Simulation summary

VF4 (space group Pnnm) by r²SCAN+U+rVV10 → field gradient Vzz (V) -5.57 ×10²¹ V/m², field gradient's asymmetry (V) 0.59, quadrupole coupling size (V) 7.00 MHz, highest NQR line (V) 1.45 MHz
Ba3Ag2Zn (space group P4/mmm) by r²SCAN → interband ε2 (0.5 eV) 44, interband ε2 (0.75 eV) 13, interband ε2 (1 eV) 9.0, interband ε2 (1.25 eV) 11, interband ε2 (1.5 eV) 9.3, interband ε2 (2 eV) 5.7
HgSn3SbP (space group P21/m) by r²SCAN+rVV10 → electrons per atom (filled shells, Hg 5d) 9.9, band centre from the Fermi level (filled shells, Hg 5d) -7.41 eV, electrons per atom (filled shells, Sn 5s) 1.7, band centre from the Fermi level (filled shells, Sn 5s) -6.66 eV, electrons per atom (filled shells, Sn 5p) 2.3, band centre from the Fermi level (filled shells, Sn 5p) -3.69 eV
UFe2Al10 (space group Cmcm) by r²SCAN → states at the Fermi level per eV per atom of its element (U 6d) 0.30, states at the Fermi level per eV per atom of its element (U 5f) 1.85, states at the Fermi level per eV per atom of its element (Fe 3d) 0.85, states at the Fermi level per eV per atom of its element (Al 3p) 0.14
C15 LaRu2 (space group Fd-3m) by r²SCAN → nearest neighbours (Ru–Ru) 2.72 Å, nearest neighbours (La–Ru) 3.19 Å
CsTl(SeH)2 (space group I4/m) by r²SCAN+rVV10 → energy above hull 21 meV/atom, cohesive energy 2.75 eV/atom, density 5.42 g/cm³, formation energy with spin-orbit coupling -0.526 eV/atom
CaPd2Al3 (space group P6/mmm) by r²SCAN → bulk modulus 106 GPa
Zr2GeSb (space group R-3m) by r²SCAN → mean interband ε2 from 800 to 2500 nm 12
perovskite FeTiO3 (space group Pnma) by HSE06 → sizes of the largest moments within atomic spheres (Fe) 3.43 μB [experiment: FeTiO3 (R-3): ordered moment = 4 μB (for Fe, approximate, neutron diffraction)]
Sc4Ge2O (space group I4/mmm) by r²SCAN → resistivity times mean free path along worst axis 30.2 ×10⁻¹⁶ Ω m², spin polarisation of current 32 %
RbNbO(AsO4)Cl (space group P4/nmm) by r²SCAN → mean Bader basin volume (Rb) 28.9 Å³, mean Bader basin volume (Nb) 9.7 Å³, mean Bader basin volume (As) 7.6 Å³, mean Bader basin volume (O) 17.2 Å³, mean Bader basin volume (Cl) 35.2 Å³
Y4MgAg5 (space group P4/mmm) by r²SCAN → states at the Fermi level per eV per atom of its element (Y 4d) 0.90, states at the Fermi level per eV per atom of its element (Ag 4d) 0.057
Ti2WC3 (space group C2/m) by r²SCAN → volume 10 Å³ per atom
LuNiZn4 (space group P-6m2) by r²SCAN → colour CIELAB (L*) 77, colour CIELAB (a*) 0.00, colour CIELAB (b*) 1, colour CIELAB (C*) 1
FeTiF6 (space group Immm) by r²SCAN+U → electron density of states mass 20 m_e, effective density of conduction states at 300 K 2.2e+21 per cm³, distance to the next conduction band of its spin 0.00 eV, hole mass 14 m_e, hole density of states mass 12 m_e, effective density of valence states at 300 K 1.1e+21 per cm³
ZrTi2Ni2Pd2As4 (space group Pm) by r²SCAN (remark: metallic, and in good metals electrons carry most of the heat) → bulk over shear modulus 2.25, longitudinal sound speed 5.43 km/s, transverse sound speed 2.87 km/s, mean sound speed 3.21 km/s, Debye temperature 378 K, minimum lattice thermal conductivity 0.97 W/(m K)